First-principles data

r2SCAN gives an added scandium atom in sp²-hybridized amorphous BN (charge state +3, averaged over the lowest-energy site in each cell) (remark: this method missed its lab check; the glass is a bond-switching model) a nearest-neighbour distance from Sc of 2.15 angstrom.